First-principles data

tetragonal TiIr2Au in P4/mmm, No. 123 by PET-OMAD-S (machine-learned potential) → incompressibility 256 GPa
trigonal CsNaAg2Te2 in P-3m1, No. 164 by SevenNet-0+D3(BJ) (machine-learned potential) → incompressibility 25 GPa